| Crystal | Functional | Remark | Result |
|---|---|---|---|
| Σ13 (431)[-111] symmetric tilt grain boundary in L12 Al3Sc | RPBE | not checked against measurements | grain-boundary energy, γGB 0.965 J m-2 |
| asymmetric 33.6° grain boundary (-2 -13 5)/(-3 -3 2) (Σ33) in fcc Cu | r²SCAN | not checked against measurements | grain-boundary energy γGB 1.09 J m-2 |
| the Σ27 (552)[1-10] symmetric tilt grain boundary in CsCl-type RhAl | r²SCAN | not checked against measurements | grain-boundary energy γGB 1.697 J m-2; area-normalized excess volume 0.44 angstrom |
| Σ3 (221̄)/(001)[11̄0] asymmetric tilt grain boundary in CsCl-type RuAl | r²SCAN | not checked against measurements | grain-boundary energy γGB 1.312 J m-2; area-normalized excess volume 0.32 angstrom |
| asymmetric 21.8° grain boundary (1 -5 3)/(1 -17 5) (Σ21) in fluorite NiSi2 | PBEsol | not checked against measurements | grain-boundary energy γGB 1.02 J m-2 |
| the Σ37 (43-70) twin boundary in WC-type TaN | PBEsol | not checked against measurements | grain-boundary energy, γGB 2.179 J m-2 |
| Σ19 (32-50)[0001] symmetric tilt grain boundary in hcp Zr | r²SCAN | this method missed its lab check; r2SCAN puts another bulk phase lower; a lower structure may exist; may depend on the cell's size | grain-boundary energy, γGB 0.505 J m-2; BFV (boundary free volume per unit area) 0.04 angstrom |
| Σ59 (7-13)[11-2] symmetric tilt grain boundary in CsCl-type NiAl | RPBE | not checked against measurements | grain-boundary energy, γGB 1.097 J m-2 |